DFT results

ωB97M-V/SMD//B3LYP-D4 with no outer waters predicts that [WO(O₂)₂(H₂O)₂]⁰(aq) (distorted pentagonal bipyramidal, singlet, ligand bound by 4 O; ligand, in any protonation state: peroxide) has a lowest Wiberg bond order from W to the ligand's O of 0.68, a highest Wiberg bond order from W to the ligand's O of 0.75, a W–O(oxo) Wiberg bond order of 1.79, a smallest W–O(water) Wiberg bond index (WBI) of 0.21 and a highest Wiberg bond index (WBI) between W and a coordinated water molecule of 0.35. ωB97M-V/SMD//B3LYP-D4 with no outer waters gives aqueous [WO(O2)2(OH)(H2O)]⁻ (distorted pentagonal bipyramidal, singlet, ligand bound by 4 O; ligand, in any protonation state: peroxide) a lowest Wiberg bond order from W to the ligand's O of 0.65, a highest Wiberg bond order from W to the ligand's O of 0.68, a W–O(oxo) Wiberg bond order of 1.72, a W–OH Wiberg bond index of 0.69 and a Wiberg bond index between tungsten and the aqua ligand of 0.15.